DFT results

crystal, symmetry, case, method, remark, result
ordered Ge0.5Si2.5N4, Pm, +3.38% [001]/[010] shear strain, GGA-PBE, -, hole mass (harmonic mean over directions) 1.099 m_e; energy relative to the unstrained cell 3.588 meV/atom; shear stress 3.095 GPa
InSc3O6, Cm, cell parameters taken from InGa3O6, GGA-PBE, doubtful, hole mass (harmonic mean over directions) 1.892 m_e
Ca4P2O, I4/mmm, +2.25% biaxial strain in the (110) plane, WC, -, hole mass (harmonic mean over directions) 0.412 m_e
MgLa2TiO6, P21/c, +0.8% [100] uniaxial strain, GGA-PBEsol, doubtful, hole mass (harmonic mean over directions) 1.129 m_e
K4SnS4, P-43m, "+1.5% biaxial strain in the (001) plane, other dimensions held", RPBE, doubtful, hole mass (harmonic mean over directions) 6.277 m_e
Ge4SSe3, Pm, -, rev-vdW-DF2, -, hole mass (harmonic mean over directions) 0.480 m_e
CsCNS, Pnma, under biaxial strain of +0.5% in the (001) plane, GGA-PBEsol, doubtful, hole mass (harmonic mean over directions) 5.105 m_e
Ba2TiPbO6, Amm2, under biaxial strain of +1.5% in the (001) plane, r2SCAN meta-GGA, doubtful, hole mass (harmonic mean over directions) 0.830 m_e
GeSb2Se4, R3m, -, rev-vdW-DF2, doubtful: the gap is so narrow that the bands may be inverted, hole mass (harmonic mean over directions) 0.143 m_e
ZrTi3O8, P2/m, -1.5% biaxial strain in the (100) plane, GFN1-xTB (tight binding), -, "hole mass (harmonic mean over directions) 1.041 m_e; energy relative to the unstrained cell 3.291 meV/atom; mean in-plane stress, positive in tension -3.530 GPa"
ScGaAlN3, Imm2, -, GGA-PBE, -, hole mass (harmonic mean over directions) 0.490 m_e; shear modulus (Hill average) 121.4 GPa; Young's modulus (Hill average) 305.4 GPa; Poisson's ratio (Hill average) 0.258; longitudinal speed of sound in a polycrystal 8.561 km/s
MgSnO2, P4mm, -, LDA (VWN), doubtful, hole mass (harmonic mean over directions) 1.659 m_e